Calculated properties

Crystal & Symmetry & System & Theory & Result \\
\hline
Cl$_{6}$PbSnZn & P312, no. 149 & - & PBEsol & m$_{e}$* 0.33 mₑ \\
InP & - & +2% biaxial strain in the (001) plane, other dimensions held & PBEsol & average nearest-neighbor distance 2.576 Å; shortest P–neighbor distance in the first coordination shell 2.576 Å; longest center-to-vertex distance in the P coordination polyhedron 2.576 Å \\